Computed values

1. C<sub>20</sub>H<sub>24</sub>N<sub>4</sub>O<sub>10</sub> (space group P-1, no. 2), at 1.5 GPa: GW (G0W0@r2SCAN) computed band gap E<sub>g</sub> 4.17 eV
2. BiCrI6 (space group C2): r2SCAN+rVV10 computed band gap E<sub>g</sub> 1.27 eV
3. BaTi2InO6 (space group Cm): SevenNet-l3i5 (machine-learned potential) E<sub>f</sub> -2.62 eV per atom
4. Zr-Pt-Ag compound ZrPt<sub>6</sub>Ag (space group Cmmm, no. 65), Cmmm order: PBEsol E<sub>f</sub> -0.51 eV per atom
5. Cd-Ag compound CdAg<sub>3</sub> (space group C2/m, no. 12): RPA@r2SCAN ΔE relative to Pm-3m 15.07 meV atom⁻¹
6. mercury zinc selenide HgZnSe<sub>2</sub> (space group Cm, no. 8), +1.5% uniaxial strain along [11-20]: HSE06 longest Se bond length in the first coordination shell 2.651 angstrom, mean ε<sub>trans</sub> -0.473 %
7. Mg<sub>3</sub>SSe<sub>2</sub> (space group Immm, no. 71): MS0 onset of the high-absorption region (α ≥ 10/μm) 4.558 eV, reflectance (589 nm) 17.77 %, n(589 nm) 2.458, Im(ñ) at 589 nm 0.000, n(193 nm) 3.049, Im(ñ) at 193 nm 2.478
8. Zn-Au-Ag compound ZnAuAg<sub>3</sub> (space group Cm, no. 8): HSE06 computed band gap E<sub>g</sub> 0.00 eV